Relaxed structures from a DFT study of the reaction AsH3(g) → AsH2* + H* (dissociative adsorption; AsH2 goes to the Ga atom and H to the Sb atom) at two bonded surface atoms (bare Ga and bare Sb) on clean GaAs(110)

They can include metastable forms and reference structures, such as a clean host or a free molecule. Learned potentials proposed many of the starting structures, and made any amorphous part.

A slab (As30Ga30H15Sb), relaxed in r2SCAN+rVV10 with the first 24 atoms held:
76
Lattice="11.9806 0 0 0 11.2954 0 0 0 25" pbc="T T F"
H 0 0.529 6.033
H 3.994 0.529 6.033
H 7.987 0.529 6.033
H 1.997 3.73 6
H 5.99 3.73 6
H 9.984 3.73 6
H 0 6.176 6.033
H 3.994 6.176 6.033
H 7.987 6.176 6.033
H 1.997 9.378 6
H 5.99 9.378 6
H 9.984 9.378 6
As 0 1.412 7.282
As 3.994 1.412 7.282
As 7.987 1.412 7.282
Ga 1.997 2.824 7.282
Ga 5.99 2.824 7.282
Ga 9.984 2.824 7.282
As 0 7.06 7.282
As 3.994 7.06 7.282
As 7.987 7.06 7.282
Ga 1.997 8.472 7.282
Ga 5.99 8.472 7.282
Ga 9.984 8.472 7.282
Ga 0.002 5.568 9.238
Ga 3.997 5.571 9.242
Ga 7.982 5.567 9.237
Ga 0.002 11.223 9.242
Ga 7.986 11.224 9.243
As 1.999 4.159 9.294
As 5.989 4.152 9.299
As 9.983 4.161 9.29
As 1.999 9.81 9.292
As 5.988 9.813 9.29
As 9.985 9.814 9.287
Ga 3.992 11.227 9.252
Ga 9.988 8.387 11.247
As 3.991 1.318 11.286
As 7.988 1.318 11.268
As 11.979 1.319 11.266
Ga 1.996 2.739 11.266
Ga 5.991 2.735 11.276
Ga 9.982 2.742 11.259
As 0 6.962 11.257
As 3.996 6.958 11.27
As 7.991 6.971 11.251
Ga 1.997 8.378 11.252
Ga 5.991 8.386 11.253
As 1.994 9.816 13.24
As 5.991 9.832 13.238
As 9.981 9.818 13.238
As 1.992 4.176 13.259
As 6.003 4.163 13.257
As 9.979 4.178 13.255
Ga 4.006 5.582 13.335
Ga 7.976 5.6 13.303
Ga 11.978 5.595 13.318
Ga 11.979 11.237 13.323
Ga 7.991 11.25 13.334
Ga 3.986 11.241 13.352
Ga 9.99 2.331 14.804
Ga 1.982 7.996 14.812
Ga 5.98 8.009 14.803
Ga 9.994 7.997 14.809
Ga 1.932 2.392 14.879
Ga 6.103 2.547 15.061
As 8.035 1.133 15.481
As 11.955 1.142 15.481
As 3.987 6.82 15.479
As 7.981 6.823 15.457
As 11.976 6.794 15.485
Sb 4.01 1.116 15.738
As 6.423 3.948 17.262
H 7.804 4.298 17.737
H 5.707 5.205 17.669
H 6.02 3.081 18.427

A slab (As30Ga30H15Sb), relaxed in r2SCAN+rVV10 with the first 24 atoms held:
76
Lattice="11.9806 0 0 0 11.2954 0 0 0 25" pbc="T T F"
H 0 0.529 6.033
H 3.994 0.529 6.033
H 7.987 0.529 6.033
H 1.997 3.73 6
H 5.99 3.73 6
H 9.984 3.73 6
H 0 6.176 6.033
H 3.994 6.176 6.033
H 7.987 6.176 6.033
H 1.997 9.378 6
H 5.99 9.378 6
H 9.984 9.378 6
As 0 1.412 7.282
As 3.994 1.412 7.282
As 7.987 1.412 7.282
Ga 1.997 2.824 7.282
Ga 5.99 2.824 7.282
Ga 9.984 2.824 7.282
As 0 7.06 7.282
As 3.994 7.06 7.282
As 7.987 7.06 7.282
Ga 1.997 8.472 7.282
Ga 5.99 8.472 7.282
Ga 9.984 8.472 7.282
Ga 0.001 5.57 9.238
Ga 3.995 5.573 9.244
Ga 7.985 5.571 9.24
Ga 0.001 11.222 9.242
Ga 7.986 11.222 9.242
As 1.999 4.159 9.293
As 5.989 4.157 9.295
As 9.983 4.161 9.29
As 1.998 9.809 9.292
As 5.988 9.81 9.291
As 9.984 9.813 9.288
Ga 3.993 11.225 9.251
Ga 9.986 8.387 11.25
As -0.001 1.32 11.266
As 3.992 1.316 11.286
As 7.99 1.316 11.267
Ga 1.996 2.738 11.264
Ga 5.993 2.734 11.265
Ga 9.983 2.742 11.259
As 3.994 6.957 11.274
As 7.989 6.967 11.259
As 11.978 6.963 11.258
Ga 1.996 8.38 11.255
Ga 5.99 8.383 11.255
As 1.991 9.814 13.245
As 5.991 9.824 13.242
As 9.986 9.821 13.239
As 1.989 4.177 13.256
As 6.001 4.171 13.25
As 9.981 4.18 13.253
Ga 3.999 5.586 13.345
Ga 7.984 5.604 13.323
Ga 11.978 5.601 13.323
Ga -0.001 11.244 13.327
Ga 3.986 11.232 13.349
Ga 7.991 11.242 13.33
Ga 9.982 2.34 14.806
Ga 1.994 7.989 14.818
Ga 5.987 8.002 14.814
Ga 9.996 8.001 14.812
Ga 1.919 2.397 14.877
Ga 6.074 2.436 14.934
As 8.028 1.134 15.482
As 11.945 1.147 15.487
As -0.001 6.798 15.486
As 3.995 6.809 15.493
As 7.991 6.826 15.476
Sb 3.991 1.11 15.746
H 6.485 4 16.361
As 6.862 4.098 17.849
H 5.711 5.062 18.083
H 5.988 2.901 18.199

A slab (As30Ga30H15Sb), relaxed in r2SCAN+rVV10 with the first 24 atoms held:
76
Lattice="11.9806 0 0 0 11.2954 0 0 0 25" pbc="T T F"
H 0 0.529 6.033
H 3.994 0.529 6.033
H 7.987 0.529 6.033
H 1.997 3.73 6
H 5.99 3.73 6
H 9.984 3.73 6
H 0 6.176 6.033
H 3.994 6.176 6.033
H 7.987 6.176 6.033
H 1.997 9.378 6
H 5.99 9.378 6
H 9.984 9.378 6
As 0 1.412 7.282
As 3.994 1.412 7.282
As 7.987 1.412 7.282
Ga 1.997 2.824 7.282
Ga 5.99 2.824 7.282
Ga 9.984 2.824 7.282
As 0 7.06 7.282
As 3.994 7.06 7.282
As 7.987 7.06 7.282
Ga 1.997 8.472 7.282
Ga 5.99 8.472 7.282
Ga 9.984 8.472 7.282
Ga 0.001 5.57 9.238
Ga 3.995 5.573 9.243
Ga 7.984 5.57 9.239
Ga 0.002 11.222 9.242
Ga 7.986 11.222 9.242
As 1.999 4.159 9.293
As 5.989 4.156 9.296
As 9.983 4.162 9.289
As 1.998 9.81 9.292
As 5.988 9.81 9.291
As 9.984 9.813 9.288
Ga 3.993 11.226 9.251
Ga 9.985 8.387 11.25
As -0.001 1.32 11.265
As 3.992 1.316 11.286
As 7.989 1.316 11.267
Ga 1.996 2.738 11.264
Ga 5.992 2.733 11.267
Ga 9.982 2.742 11.257
As 3.994 6.958 11.272
As 7.989 6.968 11.257
As 11.978 6.964 11.257
Ga 1.996 8.38 11.254
Ga 5.99 8.384 11.256
As 1.991 9.815 13.244
As 5.993 9.824 13.244
As 9.984 9.821 13.24
As 1.99 4.177 13.255
As 6.001 4.17 13.252
As 9.981 4.181 13.25
Ga 4 5.587 13.343
Ga 7.983 5.603 13.32
Ga 11.978 5.6 13.321
Ga 3.988 11.232 13.349
Ga 7.991 11.248 13.335
Ga 11.979 11.242 13.325
Ga 9.984 2.339 14.8
Ga 1.991 7.991 14.816
Ga 5.985 8.001 14.816
Ga 9.995 8 14.811
Ga 1.92 2.396 14.875
Ga 6.081 2.453 14.957
As 8.03 1.141 15.488
As 11.946 1.147 15.484
As 3.991 6.811 15.491
As 7.991 6.822 15.473
As 11.979 6.797 15.485
Sb 3.994 1.11 15.744
H 6.002 4.149 16.391
H 7.879 3.83 17.485
As 6.49 4.326 17.837
H 6.037 2.922 18.214

A slab (As30Ga30H15Sb), relaxed in r2SCAN+rVV10 with the first 24 atoms held:
76
Lattice="11.9806 0 0 0 11.2954 0 0 0 25" pbc="T T F"
H 0 0.529 6.033
H 3.994 0.529 6.033
H 7.987 0.529 6.033
H 1.997 3.73 6
H 5.99 3.73 6
H 9.984 3.73 6
H 0 6.176 6.033
H 3.994 6.176 6.033
H 7.987 6.176 6.033
H 1.997 9.378 6
H 5.99 9.378 6
H 9.984 9.378 6
As 0 1.412 7.282
As 3.994 1.412 7.282
As 7.987 1.412 7.282
Ga 1.997 2.824 7.282
Ga 5.99 2.824 7.282
Ga 9.984 2.824 7.282
As 0 7.06 7.282
As 3.994 7.06 7.282
As 7.987 7.06 7.282
Ga 1.997 8.472 7.282
Ga 5.99 8.472 7.282
Ga 9.984 8.472 7.282
Ga 4.003 5.572 9.246
Ga 7.984 5.57 9.238
Ga 11.975 5.574 9.239
Ga 0 11.219 9.242
Ga 3.994 11.212 9.223
Ga 7.985 11.224 9.244
As 1.997 4.169 9.288
As 5.993 4.153 9.305
As 9.983 4.159 9.293
As 1.998 9.802 9.296
As 5.99 9.804 9.297
As 9.981 9.813 9.288
As 3.999 1.341 11.217
As 7.992 1.319 11.268
As 11.977 1.32 11.268
Ga 1.987 2.742 11.25
Ga 6.009 2.746 11.295
Ga 9.982 2.748 11.273
As 3.998 6.943 11.287
As 7.995 6.957 11.261
As 11.967 6.972 11.257
Ga 1.998 8.365 11.258
Ga 5.996 8.369 11.262
Ga 9.976 8.398 11.258
As 1.98 4.208 13.23
As 1.997 9.813 13.238
As 9.965 9.833 13.249
Ga 4.004 11.199 13.19
As 6.002 4.102 13.314
As 9.977 4.171 13.279
Ga 7.955 5.584 13.322
Ga 11.96 5.624 13.328
As 6.012 9.814 13.251
Ga 11.976 11.229 13.317
Ga 4.042 5.57 13.366
Ga 7.978 11.29 13.353
Ga 9.957 2.325 14.842
Ga 1.752 2.451 14.836
Ga 6.002 7.982 14.826
Ga 9.988 8.001 14.812
Ga 2.022 8.02 14.853
Sb 4.061 1.406 15.365
Ga 6.355 2.861 15.418
As 8.025 1.115 15.524
As 11.915 1.106 15.513
As 0.009 6.825 15.49
As 4.006 6.799 15.504
As 8.002 6.8 15.482
H 6.261 3.823 16.631
As 3.46 10.65 16.909
H 4.917 10.216 16.997
H 3.556 0.13 18.211

A slab (As30Ga30H15Sb), relaxed in r2SCAN+rVV10 with the first 24 atoms held:
76
Lattice="11.9806 0 0 0 11.2954 0 0 0 25" pbc="T T F"
H 0 0.529 6.033
H 3.994 0.529 6.033
H 7.987 0.529 6.033
H 1.997 3.73 6
H 5.99 3.73 6
H 9.984 3.73 6
H 0 6.176 6.033
H 3.994 6.176 6.033
H 7.987 6.176 6.033
H 1.997 9.378 6
H 5.99 9.378 6
H 9.984 9.378 6
As 0 1.412 7.282
As 3.994 1.412 7.282
As 7.987 1.412 7.282
Ga 1.997 2.824 7.282
Ga 5.99 2.824 7.282
Ga 9.984 2.824 7.282
As 0 7.06 7.282
As 3.994 7.06 7.282
As 7.987 7.06 7.282
Ga 1.997 8.472 7.282
Ga 5.99 8.472 7.282
Ga 9.984 8.472 7.282
Ga 4.002 5.572 9.246
Ga 7.984 5.569 9.238
Ga 11.976 5.572 9.239
Ga 0 11.219 9.242
Ga 3.994 11.213 9.226
Ga 7.983 11.224 9.244
As 1.997 4.167 9.29
As 5.992 4.153 9.304
As 9.983 4.159 9.294
As 1.997 9.804 9.295
As 5.99 9.803 9.297
As 9.981 9.815 9.287
As 3.998 1.336 11.225
As 7.988 1.318 11.267
As 11.974 1.319 11.268
Ga 1.986 2.736 11.251
Ga 6.007 2.747 11.293
Ga 9.977 2.746 11.272
As 3.996 6.944 11.286
As 7.997 6.962 11.258
As 11.968 6.971 11.256
Ga 1.999 8.369 11.259
Ga 5.996 8.369 11.263
Ga 9.979 8.4 11.256
As 1.979 4.194 13.236
As 1.996 9.814 13.249
As 9.964 9.835 13.249
Ga 4.011 11.194 13.202
As 6.01 4.119 13.3
As 9.97 4.168 13.277
Ga 7.957 5.597 13.32
Ga 11.956 5.609 13.317
As 6.014 9.81 13.254
Ga 11.974 11.232 13.319
Ga 4.037 5.566 13.363
Ga 7.977 11.292 13.355
Ga 9.955 2.325 14.844
Ga 2.003 7.979 14.814
Ga 5.99 7.99 14.842
Ga 9.977 8 14.809
Ga 1.747 2.45 14.864
Sb 4.082 1.433 15.354
Ga 6.349 2.877 15.398
As 8.017 1.125 15.522
As 11.908 1.099 15.521
As 3.992 6.796 15.504
As 7.993 6.803 15.487
As 11.975 6.809 15.478
H 6.276 3.841 16.611
H 2.52 10.409 16.658
As 3.953 10.734 17.071
H 3.466 0.327 18.204

A slab (As30Ga30H15Sb), relaxed in r2SCAN+rVV10 with the first 24 atoms held:
76
Lattice="11.9806 0 0 0 11.2954 0 0 0 25" pbc="T T F"
H 0 0.529 6.033
H 3.994 0.529 6.033
H 7.987 0.529 6.033
H 1.997 3.73 6
H 5.99 3.73 6
H 9.984 3.73 6
H 0 6.176 6.033
H 3.994 6.176 6.033
H 7.987 6.176 6.033
H 1.997 9.378 6
H 5.99 9.378 6
H 9.984 9.378 6
As 0 1.412 7.282
As 3.994 1.412 7.282
As 7.987 1.412 7.282
Ga 1.997 2.824 7.282
Ga 5.99 2.824 7.282
Ga 9.984 2.824 7.282
As 0 7.06 7.282
As 3.994 7.06 7.282
As 7.987 7.06 7.282
Ga 1.997 8.472 7.282
Ga 5.99 8.472 7.282
Ga 9.984 8.472 7.282
Ga 4.003 5.572 9.245
Ga 7.984 5.569 9.238
Ga 11.976 5.572 9.239
Ga 0 11.219 9.242
Ga 3.994 11.215 9.227
Ga 7.984 11.224 9.244
As 1.998 4.167 9.289
As 5.992 4.152 9.304
As 9.983 4.159 9.294
As 1.998 9.804 9.295
As 5.99 9.804 9.296
As 9.981 9.814 9.287
As 3.999 1.334 11.229
Ga 1.987 2.735 11.25
As 7.99 1.318 11.267
As 11.975 1.319 11.267
Ga 6.007 2.745 11.294
Ga 9.979 2.747 11.272
As 3.997 6.944 11.285
As 7.997 6.962 11.259
As 11.967 6.972 11.255
Ga 1.999 8.368 11.256
Ga 5.996 8.37 11.261
Ga 9.978 8.402 11.258
As 1.979 4.199 13.228
As 1.993 9.812 13.244
Ga 4.008 11.187 13.208
As 6.01 4.114 13.301
As 9.973 4.169 13.277
Ga 7.958 5.594 13.32
Ga 11.958 5.614 13.317
As 6.015 9.81 13.253
As 9.965 9.836 13.251
Ga 11.976 11.232 13.319
Ga 4.04 5.565 13.36
Ga 7.978 11.294 13.356
Ga 9.956 2.326 14.845
Ga 2.009 7.987 14.82
Ga 5.993 7.983 14.831
Ga 9.98 8 14.81
Ga 1.753 2.462 14.859
Sb 4.077 1.43 15.358
Ga 6.347 2.88 15.406
As 8.017 1.128 15.522
As 11.916 1.108 15.517
As -0.001 6.812 15.479
As 3.997 6.791 15.498
As 7.996 6.801 15.484
H 2.748 10.155 16.443
H 6.281 3.849 16.615
H 4.905 10.113 16.728
As 3.753 10.948 17.279
